hydroxylated monoclinic HfO2(-111) surface (2.3 terminal OH/nm², 2.3 bridging OH/nm²), Hf atom (in C4H11HfN2; bonded to 2 N and C, and to 2 O of the surface) of the adsorbed product of the step O-Hf(NMe2)3* → O-Hf(NMe2)(NMeCH2)* + HNMe2 (earlier: Hf(NMe2)4 binds at O-H and loses NMe2 as HNMe2), coverage 0.76 × 10¹⁴ cm⁻² | PBEsol ΔSCF on r2SCAN+rVV10 geometries (remark: its lab check passed, but had no case like this; the product may have lower forms; less sure for a transition metal in a compound) | Hf 4f7/2 BE shift from the substrate signal -0.76 eV
dissociative electron capture by gaseous CrO3 to give CrO2 + O⁻ | ωB97M-V//ωB97X-D3(BJ) (remark: not checked against measurements; unsure, as CCSD(T) disagrees; the double hybrid and the other functionals disagree) | thermodynamic threshold energy at 0 K 2.44 eV
amorphous InGaZnO4 (cooled at 270 K/ps), Ga atom (bonded to 5 O; 3.61 Å from the defect) at interstitial H (charge -1; as a hydroxyl; nearest metals Ga at 2.2 Å, In at 2.6 Å, In at 2.6 Å, Zn at 2.9 Å and In at 3.4 Å) | r²SCAN (remark: such values missed their lab check; a learned potential made the glass; it may ionize in a larger cell; metals trap two of the electrons, and in HSE06 such forms are almost never as stable as charge +1) | ⁷¹Ga NMR quadrupolar coupling parameter C_Q 12.0 MHz | EFG asymmetry parameter η 0.75
the reaction CHNH* → CH* + NH* on Ru(10-11) | r2SCAN+rVV10//rev-vdW-DF2 (remark: not checked against measurements) | reaction energy E_rxn, non-interacting separate adsorbates -1.30 eV
bare W(110), reaction Mo(NtBu)2(NMe2)2 → Mo(NtBu)2(NMe2)* + NMe2* (Mo(NtBu)2(NMe2)2 = bis(tert-butylimido)bis(dimethylamido)molybdenum) at a full inhibitor layer of acetylacetone (enol) (bound by Hacac → C5H7O2* + ½ H2; 2.7 per nm²), less one molecule per cell,, 1.48 nm² cell | r2SCAN+rVV10 (remark: its electronic state is in doubt) | Bader atomic charge of the W atom taking part in the reaction, at the transition state 0.33 e | Bader atomic charge of the Mo atom taking part in the reaction, at the transition state 1.91 e | Bader atomic charge of the N atom taking part in the reaction, at the transition state -1.15 e
gas-phase reaction NiHCl → Ni + HCl | ωB97M-V//PBE0-D3(BJ) (remark: not checked against measurements; a ground state's spin is unsure; the program warned about an electronic state) | ΔH(298 K) of reaction 170.0 kJ mol⁻¹ | ΔG_rxn at 298 K and 1 bar 142 kJ mol⁻¹ | ΔG_rxn at 500 K and 1 bar 122 kJ mol⁻¹ | ΔG_rxn at 700 K and 1 bar 103 kJ mol⁻¹
amorphous InGaZnO_x (In/Ga/Zn molar ratio 3/1/1), O atom (of a hydroxyl; neighbours In at 2.13 Å (which has 6 O), In at 2.35 Å (6 O), In at 2.63 Å (6 O); H at 0.991 Å; 0.99 Å from the defect) at an O vacancy holding two H (charge +2; as one H on metal and a hydroxyl; the missing O was bonded to 3 In; nearest metals In at 1.8 Å, In at 2.5 Å, In at 2.7 Å, Zn at 3.3 Å and In at 3.5 Å) | HSE06 ΔSCF on r2SCAN geometries (remark: a learned potential made the glass; without the cell's charged background, about 0.2 eV higher per unit of positive charge) | O 1s core-level shift (CLS) from the mean O binding energy in the pristine film 0.52 eV
interstitial carbon near the 4H-SiC(11-20)/SiO2 interface, 6.4 Å into the 4H-SiC from interface 1, bonded to 1 C + 2 Si at charge +2, bonded to 1 C + 3 Si at charge -2 | HSE06 (remark: one site in one model; this method missed its lab check) | E_t − E_v (-1/-2), 4H-SiC 2.78 eV | E_CBM − ε(-1/-2) in 4H-SiC 0.35 eV | (-1/-2) charge transition level above the a-SiO2 VBM 5.16 eV | thermodynamic transition level (-1/-2), energy below the conduction band minimum of amorphous SiO2 2.31 eV
bare Mo(110) slab, C atom (bonded to H, N and C, and to Mo of the surface; one of 2 alike) of intact adsorbed pyrrole, coverage 0.89 × 10¹⁴ cm⁻² | r2SCAN ΔSCF on r2SCAN+rVV10 geometries (remark: its lab check passed, but had no case like this) | C 1s BE (vs. E_F, one-point calibration to experiment) 284.75 eV
first-order saddle point on the gas-phase protolysis pathway from TiF4 + HCOOH to Ti(HCOO)F3 + HF, via the spin-singlet route | ωB97X-D3(BJ) | length of the breaking Ti–F bond 2.30 angstrom | Mayer bond order (MBO) of the Ti–F bond being broken 0.28 | length of the breaking H–O bond 1.73 angstrom | Mayer bond order (MBO) of the H–O bond being broken 0.07 | interatomic distance R(Ti-O) of the incipient bond 1.98 angstrom | forming-bond Ti-O Mayer BO 0.89
reaction OH* → H* + O* on Al-terminated RuAl(100) precovered with 20.5 O per nm², in-plane cell area 1.07 nm² | harmonic transition-state theory on optB88-vdW//rev-vdW-DF2 (remark: the same calculation in rev-vdW-DF2 missed its lab check on clean surfaces' barriers; the surface itself rearranges; an adsorbed state may be short-lived; the layer has a lower arrangement that the search missed; the barrier may be too high, as the path starts above the reactants' lowest state; the saddle has no imaginary mode on a rigid slab; may include a further rebuilding of the surface) | log10 of the reverse rate coefficient in s⁻¹ per surface site at 300 °C, for unit coverages of the reacting species -6.4
amorphous SiO2 surface with an OH density of 4.1 nm⁻², reaction O-H* + Ru(EtCp)(NC4H4) → O-Ru(NC4H4)* + EtCpH (Ru(EtCp)(NC4H4) = (ethylcyclopentadienyl)(pyrrolyl)ruthenium), A = 1.45 nm² per cell | rev-vdW-DF2//r2SCAN+rVV10 (remark: r2SCAN+rVV10 missed its lab check on barriers; a lower path may exist; one patch of a glass that a learned potential made; the adsorbed and transition states count from slightly different forms of the surface; the reference surface relaxed to a lower form; the slab has a lower form) | barrier height measured from the adsorbed state 1.85 eV